Task: estimate the ωB97X-D3(BJ) result for the metathesis reaction ReF6 + SiH2Cl2 → ReHF5 + SiHCl2F in the gas phase.
Answer: reacting Re-F bond length in reactant 1 1.82 Å, Mayer bond order (MBO) of the reactive Re–F bond in the first reactant 1.07, Hirshfeld atomic charge on rhenium in reactant 1 0.92 e, length of the reacting Si–H bond in the second reactant 1.47 Å, Mayer bond order of the second reactant's reacting silicon–hydrogen bond 0.94 and Hirshfeld charge on Si in the second reactant 0.35 e